DFT results

Hg₂BiSbO₆ (space group R3̄) by GW (G0W0 from r²SCAN) => calculated smallest valence-to-conduction band gap at the same k-point 3.033 eV, median optical transition energy 7.087 eV
NiPt4Al5 (space group P3m1) by PBEsol => formation enthalpy -0.47 eV per atom
gamma-InSe (space group R3m) by r²SCAN+D3(BJ) => volume 29.6 A^3/atom
Ni₄In₃ (space group I4/mmm) by LDA (remark: doubtful) => D(E) averaged from about 0.2 eV below to about 0.2 eV above EF 0.726 states/eV per atom
V₃Mo₃Ge₂ (space group Pmm2) by PBEsol => volume 14.0 A^3/atom
TaRh₂ (space group Immm) by PBEsol => polycrystalline transverse sound velocity 2.501 km s⁻¹, ΘD (elastic) 340.9 K
LiLu2FeO6 (space group R-3), spins parallel by PBEsol+U => net spin moment 0.30 Bohr magnetons per atom
Mn₂IrCo₂PdAl₂ (space group Imma) by PBEsol => D(E) averaged from about 0.4 eV below to about 0.4 eV above EF 0.451 states/eV per atom, spin polarization near EF 40.92 %, maximum local spin moment 3.240 Bohr magnetons
In₄N₃P (space group Cm) by GFN1-xTB (tight binding) => energy relative to the ordered Pm structure -6.323 meV/atom
Ti₃O (space group R32), on the lattice of Zr3O by PBEsol => average nearest-neighbor distance 2.192 Å, ⟨dNN⟩ (Ti site, 2-fold coordination) 2.196 Å
Mg₂ZnGeO₄ (space group C2/m) by PBEsol => conduction-band effective mass 0.74 mₑ
MnCu₄S₅ (space group I4̄), +1% biaxial strain in the (001) plane by MACE-MPA-0 (machine-learned potential) => total energy per atom referenced to zero strain 0.589 meV/atom, mean in-plane normal stress in the tension-positive convention 0.529 GPa